Simulation summary

HSE06 (partly with r²SCAN force constants) + T-matrix and Boltzmann transport run on 3C-SiC (F-43m), B on C's site, charge -1, no free-carrier scattering (remark: the same calculation in r2SCAN missed its lab check on dopants that give free carriers; the defect's scattering is probably a little low; the change in the bonds probably reaches beyond the atoms calculated) finished: threshold defect concentration (lowering the lattice thermal conductivity at 300 K by 10%) = 8.9e+19 cm⁻³
PBEsol (partly with r²SCAN force constants) + T-matrix and Boltzmann transport run on C (Fd-3m), Na on C's site, neutral, 3 unpaired electrons (remark: the same calculation in r2SCAN missed its lab check; leaves out scattering by the defect's spin or reorientation; from a small supercell, whose images affect the defect strongly; rough, as a distortion around the defect is nearly unstable) finished: threshold defect concentration (lowering the lattice thermal conductivity at 300 K by 10%) = 1.8e+18 cm⁻³, threshold defect concentration (lowering the lattice thermal conductivity at 300 K by 50%) = 2.2e+19 cm⁻³
HSE06 (partly with r²SCAN force constants) + T-matrix and Boltzmann transport run on ZB indium monoarsenide, Cl_{As} center, q = +2, without phonon-carrier scattering (remark: the same calculation in r2SCAN missed its lab check on dopants that give free carriers; the defect's scattering is probably a little low) finished: threshold defect concentration (lowering the lattice thermal conductivity at 300 K by 10%) = 2e+18 cm⁻³, threshold defect concentration (lowering the lattice thermal conductivity at 300 K by 50%) = 4.5e+19 cm⁻³
r²SCAN + T-matrix and Boltzmann transport run on α-beryllium monoxide, H_{i} center, charge state -1, free-carrier scattering neglected, directionally averaged (remark: this method missed its lab check on dopants that give free carriers; the defect's scattering is probably a little low) finished: threshold defect concentration (lowering the lattice thermal conductivity at 300 K by 10%) = 9.4e+18 cm⁻³, threshold defect concentration (lowering the lattice thermal conductivity at 300 K by 50%) = 1.2e+20 cm⁻³